First-principles data

- a free-standing (110) film of 6 cation layers cut from rutile (P42/mnm) TiO2, 2×1 cell, bare, doped with 2 Ga for Ti and 1 O vacancy per 38 Å² cell, dopants in the second cation layer: LDA on r2SCAN+rVV10 geometries (remark: not checked against measurements) solution energy (taking up β-Ga2O3 and giving off rutile TiO2) 0.876 eV per Ga, change in vacuum-level offset upon doping (face nearer the dopants minus far face) 0.40 eV